Calculated properties

Calculations on CoRh (P-6m2) with PET-OMat-S (machine-learned potential) yield an E_f of 0.04 eV/atom. Calculations on LiBS2 (P3m1) (+2% uniaxial strain along [0001], other dimensions held) with DFT (LDA) (remark: without LO-TO splitting) yield a top zone-centre optical mode of 929 cm⁻¹.